tetragonal ordered Mg0.5Zn0.5F2 (I41/amd, #141), at 2.5 GPa | DFT-PBE | cell parameter a: 5.001 angstrom | c-axis length: 10.00 angstrom | density: 4.400 g/cm³ | mean distance to the closest neighbouring atom: 2.158 angstrom | minimum first-shell distance around F: 2.154 angstrom | distance from fluorine to the furthest atom in its first coordination sphere: 2.539 angstrom